Simulation summary

formula	symmetry	theory	theoretical energy gap [eV]
L10 PdZn	P4/mmm	r2SCAN	0.0